Task: estimate the r2SCAN with a full core hole result for a random O atom in In-Ga-Zn oxide (amorphous, 1:3:6 metal atomic ratio) (defects: none) (remark: such values missed their lab check; a learned potential made the glass).
Answer: centre of gravity of the oxygen K-edge absorption spectrum in the range 528–548 eV (broadened by 1 eV, calibrated to the experimental ZnO peak), mean for the 8 sites with 2 Ga and 1 Zn nearest neighbours 538.67 eV, centre of gravity of the oxygen K-edge absorption spectrum in the range 528–548 eV (broadened by 1 eV, calibrated to the experimental ZnO peak), mean for the 3 sites with 2 Ga and 2 Zn nearest neighbours 538.52 eV, centre of gravity of the oxygen K-edge absorption spectrum in the range 528–548 eV (broadened by 1 eV, calibrated to the experimental ZnO peak), mean for the 9 sites with 1 Ga and 2 Zn nearest neighbours 538.71 eV, centre of gravity of the oxygen K-edge absorption spectrum in the range 528–548 eV (broadened by 1 eV, calibrated to the experimental ZnO peak), mean for the 9 sites with 1 Ga and 3 Zn nearest neighbours 538.70 eV, centre of gravity of the oxygen K-edge absorption spectrum in the range 528–548 eV (broadened by 1 eV, calibrated to the experimental ZnO peak), mean for the 3 sites with 1 In and 2 Ga nearest neighbours 538.62 eV and O K-edge XAS centroid (528–548 eV, 1 eV broadening, calibrated to the measured ZnO peak, averaged over the 6 O sites bonded to 1 In, 1 Ga and 1 Zn) 538.44 eV

Task: estimate the r2SCAN with half a core hole result for the O atom (of those within 4 Å) whose 1s level changes most at an O vacancy (charge 0) in amorphous-phase Ga2O3 (remark: such values missed their lab check; a learned potential made the glass; some sites include a lasting rearrangement of the glass).
Answer: mean O K-edge centroid energy for 33 sites (528–548 eV window, 1 eV broadening, calibrated against the experimental ZnO peak) 539.19 eV, center of gravity of the O K-edge absorption spectrum between 528 and 548 eV (broadened by 1 eV, calibrated against the measured peak of ZnO, lowest of 33 sites) 538.60 eV, spectral centre of mass of the O K-edge absorption (528 to 548 eV, 1 eV smearing, calibrated using the measured peak of ZnO, maximum among 33 sites) 539.60 eV, 1-sigma spread of the intensity-weighted mean energy of the O K-edge absorption over 33 sites 0.30 eV and center of gravity of the O K-edge absorption from 528 to 548 eV (mean of the 28 sites coordinated to 3 Ga, 1 eV broadening, energy scale calibrated to the measured ZnO peak) 539.21 eV

Task: estimate the LAK with a full core hole on r2SCAN geometries result for a random O atom in amorphous Ga-Zn oxide (Ga:Zn = 1:5) (defect-free) (remark: such values missed their lab check; a learned potential made the glass).
Answer: centre of gravity of the oxygen K-edge absorption spectrum in the range 528–548 eV (broadened by 1 eV, calibrated to the experimental ZnO peak), mean for the 3 sites with 2 Ga and 1 Zn nearest neighbours 538.83 eV, centre of gravity of the oxygen K-edge absorption spectrum in the range 528–548 eV (broadened by 1 eV, calibrated to the experimental ZnO peak), mean for the 6 sites with 1 Ga and 2 Zn nearest neighbours 538.63 eV, centre of gravity of the oxygen K-edge absorption spectrum in the range 528–548 eV (broadened by 1 eV, calibrated to the experimental ZnO peak), mean for the 22 sites with 1 Ga and 3 Zn nearest neighbours 538.56 eV and center of gravity of the O K-edge absorption from 528 to 548 eV (mean of the 24 sites coordinated to 4 Zn, 1 eV broadening, energy scale calibrated to the measured ZnO peak) 538.48 eV